Simulation summary

Task: estimate the r2SCAN+rVV10 result for substitutional F at the Se site in a freestanding 2H-WSe$_2$ monolayer under a tensile biaxial strain of 2% (remark: such values missed their lab check).
Answer: donor level (+/0) above E$_v$ 0.67 eV, donor level (+/0) below E$_c$ 0.79 eV and ε(+1/0) vs. vacuum -4.77 eV

Q: What does DFT (r2SCAN) give for Zn$_{C}$ in diamond (carbon) (total magnetic moment 2 μB for q = 0 and 1 μB for q = -1) (remark: the spin is unsure; this method missed its lab check)?
A: The acceptor level (0/-) above E$_v$ is 1.54 eV and the acceptor level (0/-) below E$_c$ is 2.81 eV.

Q: What does dielectric-dependent range-separated hybrid r2SCAN give for the Ta_Hf–V_S complex in free-standing monolayer 1T-HfS$_2$ (remark: such values missed their lab check)?
A: The double donor level (2+/+) above E$_v$ is 1.66 eV, the double donor level (2+/+) below E$_c$ is 1.40 eV, the ε(+2/+1) vs. vacuum is -5.84 eV, the donor level (+/0) above E$_v$ is 2.14 eV, the donor level (+/0) below E$_c$ is 0.91 eV and the ε(+1/0) vs. vacuum is -5.35 eV.

Q: What does HSE06 + a hydrogenic model with r2SCAN's band mass give for Be$_{Ga}$ in Ga$_3$AlP$_4$ (space group P$\bar{4}$3m) (alloy with an ordered atomic arrangement) (remark: not checked against measurements)?
A: The acceptor level (0/-) above E$_v$ is 0.08 eV and the acceptor level (0/-) below E$_c$ is 2.21 eV.

Task: estimate the HISS result for Cu$_{Hf}$ in hafnium orthosilicate (HfSiO$_4$) (space group I4$_1$/amd) (total magnetic moment 3 μB for q = 0 and 2 μB for q = -1) (remark: the same atoms are lower as another defect; the spin is unsure; this method missed its lab check).
Answer: acceptor level (0/-) above E$_v$ 1.46 eV and acceptor level (0/-) below E$_c$ 6.74 eV

Task: estimate the DD-RSH-CAM result for vanadium on the Nb site in rhombohedral LN (space group R3c) (remark: less sure for a partly filled d or f shell; this method missed its lab check).
Answer: acceptor level (0/-) above E$_v$ 3.22 eV, acceptor level (0/-) below E$_c$ 2.98 eV, double acceptor level (-/2-) above E$_v$ 3.59 eV, double acceptor level (-/2-) below E$_c$ 2.61 eV, triple acceptor level (2-/3-) above E$_v$ 5.40 eV and triple acceptor level (2-/3-) below E$_c$ 0.79 eV

Task: estimate the r2SCAN+rVV10 with HSE06 band edges result for Re$_{Ga}$ in cubic gallium antimonide (remark: an unsure finite-size correction; spin-orbit coupling matters here, and is left out; less sure for a partly filled d or f shell; a charge may not be stable).
Answer: acceptor level (0/-) above E$_v$ 0.84 eV and acceptor level (0/-) below E$_c$ 0.04 eV

Q: What does DFT (r2SCAN) give for Ni_i in amorphous As$_2$Se$_3$ (lowest-energy site per supercell, averaged over supercells) (remark: not checked against measurements; a learned potential made the glass; the guest binds to a flaw of the glass in some cells; charge or spin leaves the guest in some cells; inside a band)?
A: The triple donor level (3+/2+) above E$_v$ is -0.13 eV.